Computed values

MoO3 [Pna21], wavelength: 193 by HSE06 with independent particles, at long wavelengths => static refractive index (HSE06, independent-particle approximation) 2.27, Δn(ω→0) (IPA on HSE06 bands) 0.192 [experimental value: MoO3 (Pnma): refractive index = 2.3]
Li2CoFeO4 [R-3m], wavelength: 193 by HSE06 with independent particles, at long wavelengths => static refractive index (HSE06, independent-particle approximation) 2.11, Δn(ω→0) (IPA on HSE06 bands) 0.174
CsKrF3 [Cmmm], wavelength: 193 by HSE06 with independent particles, at long wavelengths => static refractive index (HSE06, independent-particle approximation) 1.62, Δn(ω→0) (IPA on HSE06 bands) 0.468
La2Pt2O7 [Fd-3m], wavelength: 193 by HSE06 with independent particles, at long wavelengths => static refractive index (HSE06, independent-particle approximation) 2.35, Δn(ω→0) (IPA on HSE06 bands) 0.000
MnPtO4 [P2_12_12], wavelength: 193 by HSE06 with independent particles, at long wavelengths => static refractive index (HSE06, independent-particle approximation) 2.77, Δn(ω→0) (IPA on HSE06 bands) 0.117
TeO2 [Fm-3m], wavelength: 193 by HSE06 with independent particles, at long wavelengths => static refractive index (HSE06, independent-particle approximation) 2.73, Δn(ω→0) (IPA on HSE06 bands) 0.000 [experimental value: TeO2 (phase not stated): refractive index = 2.26 (at 633 nm, circularly polarised light); TeO2 (tellurite, Pbca): size of the birefringence = 0.35 (single crystal, at 671 nm)]
CoCrWO6 [P312], wavelength: 193 by HSE06 with independent particles, at long wavelengths => static refractive index (HSE06, independent-particle approximation) 2.57, Δn(ω→0) (IPA on HSE06 bands) 0.058
Ti2IrCuGe2 [I-42d], wavelength: 193 by HSE06 with independent particles, at long wavelengths => static refractive index (HSE06, independent-particle approximation) 4.21, Δn(ω→0) (IPA on HSE06 bands) 0.021
SnSe [P6_3mc], wavelength: 248 by HSE06 with independent particles, at long wavelengths => static refractive index (HSE06, independent-particle approximation) 2.44, Δn(ω→0) (IPA on HSE06 bands) 0.378 [experimental value: SnSe (Pnma): refractive index = 3.595 (long-wavelength limit, n infinity)]